Computed values

MoWSe2Te2 (P-6m2, no. 187), 1 + 1 superlattice by PBE+D3(BJ) -> average volume per atom 21.9 A^3/atom